Computed values

| crystal | system | theory | remark | out-of-plane polar cation–anion displacement in cation layer 1 [Å] | out-of-plane polar cation–anion displacement in cation layer 2 [Å] | out-of-plane polar cation–anion displacement in cation layer 3 [Å] | out-of-plane polar cation–anion displacement in cation layer 4 [Å] | out-of-plane polar cation–anion displacement in cation layer 5 [Å] | out-of-plane polar cation–anion displacement in cation layer 6 [Å] |
|---|---|---|---|---|---|---|---|---|---|
| a shorted capacitor of polar (Pca21) HfO2 (111) between Ru(0001) electrodes | 6 cation planes thick, hcp Ru strained to fit the film, abrupt single-domain model, polarization counted from cubic fluorite, planes counted from the interface that the polarization points away from | r2SCAN+rVV10 | not checked against measurements | 0.16 | 0.18 | 0.18 | 0.18 | 0.18 | 0.23 |
| T-phase (P4mm) PbTiO3 (001) layer between two grounded Pt (001) contacts | 17 cation planes thick, ending in TiO2, fcc Pt strained to fit the film, abrupt single-domain model, with Sn in place of all the outermost cations at its top interface, polarized away from the top interface, planes counted from the interface that the polarization points away from | r2SCAN+rVV10 | not checked against measurements | 0.53 | 0.48 | 0.32 | 0.47 | 0.34 | 0.46 |